| Compound | Space group | Case | observed | Theory | Remark | Result |
|---|---|---|---|---|---|---|
| Ti4MoWC4 | Pm | - | - | r2SCAN | - | minimum optical phonon frequency ω<sub>min</sub> at the Γ point (imaginary modes negative) 129.5 cm⁻¹ |
| Ti<sub>2</sub>V<sub>2</sub>Ir | I4/mmm, No. 139 | - | - | PBEsol | - | minimum optical phonon frequency ω<sub>min</sub> at the Γ point (imaginary modes negative) 128.5 cm⁻¹; basal-plane resistivity due to electron-phonon scattering at room temperature 24.56 μΩ cm; 300 K lattice-scattering resistivity along c 86.35 μΩ cm; electron-phonon coupling parameter 0.602; mean free path l<sub>e</sub> of conduction electrons at room temperature 3.153 nm |
| AgCuSi | F-43m | - | - | PBEsol | - | minimum optical phonon frequency ω<sub>min</sub> at the Γ point (imaginary modes negative) 139.7 cm⁻¹; electron-phonon coupling parameter 0.403; mean free path l<sub>e</sub> of conduction electrons at room temperature 11.08 nm |
| Hf<sub>3</sub>Te<sub>2</sub> | I4/mmm, No. 139 | +4.5% axial strain in the [100] direction | - | HSE06+D3(BJ) | - | minimum optical phonon frequency ω<sub>min</sub> at the Γ point (imaginary modes negative) 68.59 cm⁻¹ |
| Mg2SeTe | P3m1 | - | - | PBE0+SOC | - | minimum optical phonon frequency ω<sub>min</sub> at the Γ point (imaginary modes negative) 50.40 cm⁻¹ |
| SnPbGe<sub>3</sub>Si<sub>3</sub> | Pm, No. 6 | +2% isotropic strain within the (001) plane | - | PBEsol | - | minimum optical phonon frequency ω<sub>min</sub> at the Γ point (imaginary modes negative) 39.01 cm⁻¹ |
| GaAlB<sub>2</sub>P<sub>4</sub> | Pm, No. 6 | -0.8% isotropic strain within the (100) plane | - | MACE-MPA-0 (machine-learned potential) | - | minimum optical phonon frequency ω<sub>min</sub> at the Γ point (imaginary modes negative) 65.03 cm⁻¹ |
| TaNb<sub>2</sub>Au<sub>6</sub> | R-3m, No. 166 | - | - | r2SCAN | - | minimum optical phonon frequency ω<sub>min</sub> at the Γ point (imaginary modes negative) 51.46 cm⁻¹ |
| BaSr<sub>3</sub>Pd | I4mm, No. 107 | - | - | PBEsol | - | minimum optical phonon frequency ω<sub>min</sub> at the Γ point (imaginary modes negative) 55.23 cm⁻¹ |
| Ga<sub>4</sub>BAs<sub>3</sub>Sb<sub>2</sub> | R3m, No. 160 | - | - | PET-OMat-S (machine-learned potential) | - | minimum optical phonon frequency ω<sub>min</sub> at the Γ point (imaginary modes negative) 33.67 cm⁻¹ |
| SrSc<sub>2</sub>HfO<sub>6</sub> | P-3m1, No. 164 | - | - | LDA | - | minimum optical phonon frequency ω<sub>min</sub> at the Γ point (imaginary modes negative) 59.08 cm⁻¹ |
| CsAuS<sub>2</sub> | P4/mbm, No. 127 | - | - | BEEF-vdW | - | minimum optical phonon frequency ω<sub>min</sub> at the Γ point (imaginary modes negative) 25.16 cm⁻¹ |
| HgSn<sub>2</sub>ZnS<sub>4</sub> | C2/m, No. 12 | - | - | r2SCAN | - | minimum optical phonon frequency ω<sub>min</sub> at the Γ point (imaginary modes negative) -76.35 cm⁻¹ |
| Mo<sub>3</sub>Cu<sub>2</sub>Al<sub>3</sub> | P3m1, No. 156 | - | - | PBEsol | - | minimum optical phonon frequency ω<sub>min</sub> at the Γ point (imaginary modes negative) 101.4 cm⁻¹; basal-plane resistivity due to electron-phonon scattering at room temperature 66.31 μΩ cm; 300 K lattice-scattering resistivity along c 174.2 μΩ cm; electron-phonon coupling parameter 0.525; mean free path l<sub>e</sub> of conduction electrons at room temperature 2.868 nm |
| NbW | Fd-3m, No. 227 | - | - | PBEsol | doubtful: differences from other cells or methods may come from unequal k-meshes, smearings or other settings | minimum optical phonon frequency ω<sub>min</sub> at the Γ point (imaginary modes negative) 171.5 cm⁻¹ |
| TaPt | Cmcm, No. 63 | +3% isotropic strain within the (010) plane | - | HSE06 | - | minimum optical phonon frequency ω<sub>min</sub> at the Γ point (imaginary modes negative) 82.42 cm⁻¹ |
| ScAlN2 | R3m | at 3 GPa | - | PBEsol | - | minimum optical phonon frequency ω<sub>min</sub> at the Γ point (imaginary modes negative) 158.2 cm⁻¹; mean phonon thermal conductivity κ<sub>ph</sub> at a temperature of 300 K 80.61 W/(m·K); κ<sub>ph</sub>(300 K) perpendicular to the c axis 95.44 W/(m·K); lattice thermal conductivity parallel to c (300 K) 50.96 W/(m·K); orientation-averaged phonon thermal conductivity at room temperature for isotopically pure material 80.67 W/(m·K) |
| GaAlP<sub>2</sub> | R3m, No. 160 | - | - | PET-OMAD-S (machine-learned potential) | - | minimum optical phonon frequency ω<sub>min</sub> at the Γ point (imaginary modes negative) 85.93 cm⁻¹ |
| KCuCl<sub>2</sub> | I-42d, No. 122 | -0.75% isotropic strain within the (001) plane | - | PBEsol | - | minimum optical phonon frequency ω<sub>min</sub> at the Γ point (imaginary modes negative) 46.12 cm⁻¹; orientationally averaged electronic relative permittivity ε<sub>r</sub>,∞ 3.465; directionally averaged long-wavelength refractive index 1.861 |
| Sn<sub>2</sub>Si<sub>2</sub>CGe<sub>3</sub> | Amm2, No. 38 | - | - | PBEsol | - | minimum optical phonon frequency ω<sub>min</sub> at the Γ point (imaginary modes negative) 41.35 cm⁻¹ |
| Pt<sub>3</sub>Rh | Pm-3m, No. 221 | - | - | HSE06 | - | minimum optical phonon frequency ω<sub>min</sub> at the Γ point (imaginary modes negative) 131.8 cm⁻¹ |
| 1T-tantalum disulfide | P-3m1, No. 164 | - | - | HSE06+D3(BJ) | - | minimum optical phonon frequency ω<sub>min</sub> at the Γ point (imaginary modes negative) 241.6 cm⁻¹ |
| Nb<sub>2</sub>WMoC<sub>4</sub> | Cm, No. 8 | - | - | PBEsol | - | minimum optical phonon frequency ω<sub>min</sub> at the Γ point (imaginary modes negative) 153.7 cm⁻¹; electron-phonon coupling parameter 0.609; mean free path l<sub>e</sub> of conduction electrons at room temperature 3.473 nm |
| tetragonal BaO2 | I4/mmm | +1.5% uniaxial strain along [001] | unstrained BaO2 (I4/mmm): refractive index 1.775 (at 589 nm, middle principal value) | r2SCAN | - | minimum optical phonon frequency ω<sub>min</sub> at the Γ point (imaginary modes negative) 157.3 cm⁻¹; orientationally averaged electronic relative permittivity ε<sub>r</sub>,∞ 3.330; directionally averaged long-wavelength refractive index 1.825; n<sub>e</sub> − n<sub>o</sub> 0.046 |